First-principles data

At the HSE06 on r2SCAN geometries level, a Ga atom (bonded to 4 O at 1.80 to 1.90 Å) (the lower in coupling of 2 such) in gallium zinc oxide (amorphous, 1 Ga per 2 Zn) (undefected host, quenched structure no. 5) (remark: such values missed their lab check; a learned potential made the glass) shows a ⁷¹Ga quadrupolar coupling constant C_Q of -20.8 MHz.
According to r2SCAN, a Ga atom (bonded to 4 O; 3.27 Å from the defect) at an O vacancy (charge +2; the missing O was bonded to 3 Ga; nearest metals Ga at 1.7 Å, Ga at 1.9 Å, Ga at 2.5 Å, Ga at 3.3 Å and Zn at 3.3 Å) in gallium zinc oxide (amorphous, 2 Ga per 1 Zn) (remark: such values missed their lab check; a learned potential made the glass; includes a lasting rearrangement of the glass) has a ⁷¹Ga quadrupolar coupling constant C_Q of 20.6 MHz and a η<sub>Q</sub> of 0.39.
According to r2SCAN, a Ga atom (with a share of the trapped electrons; neighbours O at 1.91, 2.01, 2.09 and 2.29 Å; nearest metal Ga at 2.92 Å; 1.55 Å from the defect) at an O vacancy (charge 0; the missing O was bonded to 2 In and 2 Ga; nearest metals Ga at 1.6 Å, In at 2.1 Å, Ga at 2.2 Å, In at 2.4 Å and Ga at 3.4 Å) in indium gallium oxide (amorphous, 2 In per 1 Ga) (remark: such values missed their lab check; a learned potential made the glass; the structure isn't a minimum in HSE06) has a ⁷¹Ga quadrupolar coupling constant C_Q of 20.5 MHz and a η<sub>Q</sub> of 0.74.
According to LAK on r2SCAN geometries, a Ga atom (neighbours O at 1.84, 1.87 and 1.87 Å; H at 1.67 Å; nearest metal Ga at 2.98 Å; 1.67 Å from the defect) at an O vacancy holding one H (charge +1; as H on metal; the missing O was bonded to 3 Ga; nearest metals Ga at 1.7 Å, Ga at 2.0 Å, Ga at 2.3 Å, Ga at 3.3 Å and In at 3.5 Å) in indium gallium oxide (amorphous, 1 In per 1 Ga) (remark: such values missed their lab check; a learned potential made the glass) has a ⁷¹Ga quadrupolar coupling constant C_Q of -11.5 MHz and a η<sub>Q</sub> of 0.58.
At the r2SCAN level, a Ga atom (bonded to 4 O at 1.80 to 2.00 Å) in indium gallium oxide (amorphous, 1 In per 2 Ga) (undefected host, quenched structure no. 8) (remark: such values missed their lab check; a learned potential made the glass) shows a ⁷¹Ga quadrupolar coupling constant C_Q of 22.1 MHz and a η<sub>Q</sub> of 0.58.
At the r2SCAN level, a Ga atom (neighbours O at 1.86, 1.89, 1.91, 2.03 and 2.08 Å; nearest metal Ga at 3.03 Å; 2.99 Å from the defect) at an O vacancy (charge +2; the missing O was bonded to 3 Ga; nearest metals Ga at 1.9 Å, Ga at 2.2 Å, Ga at 2.8 Å, Ga at 3.0 Å and Ga at 3.3 Å) in amorphous In-Ga oxide (In:Ga = 1:5) (remark: such values missed their lab check; a learned potential made the glass; includes a lasting rearrangement of the glass) shows a ⁷¹Ga quadrupolar coupling constant C_Q of -21.1 MHz and a η<sub>Q</sub> of 0.46.
At the LAK on r2SCAN geometries level, a Ga atom (with a share of the trapped electrons; neighbours O at 1.89, 1.89 and 1.91 Å; nearest metal Ga at 2.41 Å; 1.41 Å from the defect) at an O vacancy (charge 0; the missing O was bonded to 3 Ga and 1 Zn; nearest metals Ga at 1.4 Å, Ga at 1.8 Å, Zn at 2.6 Å, Ga at 2.8 Å and Ga at 3.5 Å) in gallium zinc oxide (amorphous, 5 Ga per 1 Zn) (remark: such values missed their lab check; a learned potential made the glass; includes a lasting rearrangement of the glass) shows a ⁷¹Ga quadrupolar coupling constant C_Q of 24.2 MHz and a η<sub>Q</sub> of 0.33.
At the r2SCAN level, a Ga atom (bonded to 4 O at 1.81 to 1.87 Å) in amorphous InGaZnO_x (In/Ga/Zn molar ratio 1/1/2) (undefected host, quenched structure no. 8) (remark: such values missed their lab check; a learned potential made the glass) shows a ⁷¹Ga quadrupolar coupling constant C_Q of 16.0 MHz and a η<sub>Q</sub> of 0.39.
According to r2SCAN, a Ga atom (bonded to 4 O; 2.56 Å from the defect) at an O vacancy (charge +2; the missing O was bonded to 2 In and 1 Ga; nearest metals Ga at 2.3 Å, In at 2.5 Å, In at 2.5 Å, Ga at 2.6 Å and In at 2.9 Å) in indium gallium oxide (amorphous, 3 In per 1 Ga) (remark: such values missed their lab check; a learned potential made the glass) has a ⁷¹Ga quadrupolar coupling constant C_Q of 22.5 MHz and a η<sub>Q</sub> of 0.77.
According to HSE06 on r2SCAN geometries, a Ga atom (bonded to 4 O; 3.65 Å from the defect) at an O vacancy (charge 0; the missing O was bonded to 2 Ga and 1 Zn; nearest metals Ga at 1.5 Å, Ga at 1.6 Å, Zn at 2.3 Å, Zn at 3.3 Å and Ga at 3.6 Å) in amorphous Ga-Zn oxide (Ga:Zn = 1:1) (remark: such values missed their lab check; a learned potential made the glass) has a ⁷¹Ga quadrupolar coupling constant C_Q of 16.7 MHz.
According to r2SCAN, a Ga atom (bonded to 4 O; 3.50 Å from the defect) at an O vacancy with one H 3.9 Å away (charge -1; as H on metal; the missing O was bonded to 2 In and 1 Ga; the metals nearest to the vacant site are In at 1.6 Å, In at 2.0 Å, In at 2.9 Å, In at 3.5 Å and Ga at 3.5 Å) in a-InGaZnO<sub>4</sub> at a low density of 5.24 g/cm³ (remark: such values missed their lab check; a learned potential made the glass; metals trap two of the electrons, and in HSE06 such forms are almost never as stable as charge +1) has a ⁷¹Ga quadrupolar coupling constant C_Q of -16.3 MHz and a η<sub>Q</sub> of 0.28.
At the r2SCAN level, a Ga atom (bonded to 4 O at 1.86 to 1.91 Å) in amorphous InGaZnO_x (In/Ga/Zn molar ratio 3/2/1) (undefected host, quenched structure no. 5) (remark: such values missed their lab check; a learned potential made the glass) shows a ⁷¹Ga quadrupolar coupling constant C_Q of 12.9 MHz and a η<sub>Q</sub> of 0.73.
According to r2SCAN, a Ga atom (bonded to 5 O at 1.86 to 2.05 Å) in am-Ga<sub>2</sub>O<sub>3</sub> (undefected host, quenched structure no. 7) (remark: such values missed their lab check; a learned potential made the glass) has a ⁷¹Ga quadrupolar coupling constant C_Q of -14.0 MHz and a η<sub>Q</sub> of 0.77.
According to HSE06 on r2SCAN geometries, a Ga atom (bonded to 4 O; 3.22 Å from the defect) at an O vacancy with one H 2.4 Å away (charge -1; as H on metal; the missing O was bonded to 4 Zn; the metals nearest to the vacant site are Zn at 1.6 Å, Zn at 1.6 Å, Zn at 1.8 Å, Zn at 2.3 Å and Zn at 3.2 Å) in gallium zinc oxide (amorphous, 1 Ga per 5 Zn) (remark: such values missed their lab check; a learned potential made the glass; the structure isn't a minimum in HSE06; it may ionize in a larger cell; metals trap two of the electrons, and in HSE06 such forms are almost never as stable as charge +1) has a ⁷¹Ga quadrupolar coupling constant C_Q of -15.3 MHz.
According to r2SCAN, a Ga atom (bonded to 4 O; 2.83 Å from the defect) at interstitial H (charge +1; as a hydroxyl; nearest metals Zn at 2.4 Å, Ga at 2.4 Å, Zn at 2.6 Å, In at 2.7 Å and Ga at 2.8 Å) in amorphous In-Ga-Zn oxide (In:Ga:Zn = 1:1:4) (remark: such values missed their lab check; a learned potential made the glass; includes a lasting rearrangement of the glass) has a ⁷¹Ga quadrupolar coupling constant C_Q of 16.7 MHz and a η<sub>Q</sub> of 0.20.
At the LAK on r2SCAN geometries level, a Ga atom (bonded to 5 O; 3.43 Å from the defect) at an O vacancy (charge 0; the missing O was bonded to 1 In and 3 Ga; nearest metals Ga at 1.5 Å, Ga at 2.0 Å, Ga at 2.4 Å, In at 2.5 Å and Ga at 3.2 Å) in amorphous In-Ga-Zn oxide (In:Ga:Zn = 1:4:1) (remark: such values missed their lab check; a learned potential made the glass; the sign means little, as η is near 1) shows a ⁷¹Ga quadrupolar coupling constant C_Q of -11.9 MHz.
According to LAK on r2SCAN geometries, a Ga atom (bonded to 4 O; 3.33 Å from the defect) at interstitial H (charge +1; as a hydroxyl; nearest metals Ga at 2.5 Å, Ga at 2.5 Å, Ga at 3.3 Å, Zn at 3.4 Å and Ga at 3.5 Å) in amorphous InGaZnO_x (In/Ga/Zn molar ratio 1/3/2) (remark: such values missed their lab check; a learned potential made the glass) has a ⁷¹Ga quadrupolar coupling constant C_Q of 20.7 MHz.
According to r2SCAN, a Ga atom (bonded to 4 O at 1.80 to 1.85 Å) in amorphous InGaZnO_x (In/Ga/Zn molar ratio 3/1/1) (undefected host, quenched structure no. 5) (remark: such values missed their lab check; a learned potential made the glass) has a ⁷¹Ga quadrupolar coupling constant C_Q of -16.7 MHz and a η<sub>Q</sub> of 0.18.
According to HSE06 on r2SCAN geometries, a Ga atom (bonded to 4 O; 3.55 Å from the defect) at interstitial H (charge -1; as H on metal; nearest metals Zn at 1.6 Å, Ga at 1.8 Å, Ga at 2.6 Å, Ga at 3.2 Å and In at 3.2 Å) in amorphous In-Ga-Zn oxide (In:Ga:Zn = 1:2:1) (remark: such values missed their lab check; a learned potential made the glass; usually not the lowest form at this charge; includes a lasting rearrangement of the glass; the sign means little, as η is near 1) has a ⁷¹Ga quadrupolar coupling constant C_Q of -11.2 MHz.
At the HSE06 on r2SCAN geometries level, a Ga atom (bonded to 5 O; 3.86 Å from the defect) at interstitial H (charge -1; as a hydroxyl; nearest metals In at 2.6 Å, In at 2.6 Å, Zn at 2.8 Å, In at 2.9 Å and Zn at 3.1 Å) in amorphous In-Ga-Zn oxide (In:Ga:Zn = 2:1:2) (remark: such values missed their lab check; a learned potential made the glass; it may ionize in a larger cell; metals trap two of the electrons, and in HSE06 such forms are almost never as stable as charge +1) shows a ⁷¹Ga quadrupolar coupling constant C_Q of 13.4 MHz.
According to r2SCAN, a Ga atom (with a share of the trapped electrons; neighbours O at 1.88, 1.90 and 1.91 Å; nearest metal Ga at 2.38 Å; 2.33 Å from the defect) at interstitial H (charge -1; as a hydroxyl; nearest metals Ga at 2.1 Å, Ga at 2.3 Å, In at 2.4 Å, Zn at 2.7 Å and Zn at 3.2 Å) in amorphous InGaZnO_x (In/Ga/Zn molar ratio 2/3/1) (remark: such values missed their lab check; a learned potential made the glass; the structure isn't a minimum in HSE06; metals trap two of the electrons, and in HSE06 such forms are almost never as stable as charge +1) has a ⁷¹Ga quadrupolar coupling constant C_Q of -23.2 MHz and a η<sub>Q</sub> of 0.78.